Calculated properties

In2PSb [P-4m2, #115] was studied in MACE-MPA-0 (machine-learned potential), where its lowest optical phonon at the zone centre (negative if imaginary) equals 53.67 cm⁻¹.
Within PET-MAD-S 1.6 (machine-learned potential), Bi2Mo3Zr3 [R32, #155] (-2% isotropic strain within the (0001) plane) is found to have a volume of 19.1 Å³/atom.
Within PBEsol, wurtzite MnO [P63mc] (spins alternating (11-20) planes) is found to have a density of 4.892 g/cm³ and a mean distance to the nearest neighbour of 1.980 Å. When MnO (Fm-3m) is measured, the density is 5.39 g/cm³ (single crystal, 298 K).
In4SSe2Te [P3m1, #156] was studied in r2SCAN, where its computed smallest direct gap equals 0.568 eV.